Simulation summary

1. nickel(II) aluminate (I4<sub>1</sub>/amd), Co at the Ni position, site fraction 1/4: HSE total spin magnetic moment of the cell 9 μB, maximum atom-resolved spin moment 2.685 μB
2. VRhNiZn (P4mm), (110) surface, film thickness 7.7 Å: SCAN+rVV10 D(E) averaged from about 0.2 eV below to about 0.2 eV above E<sub>F</sub> 0.795 states/eV per atom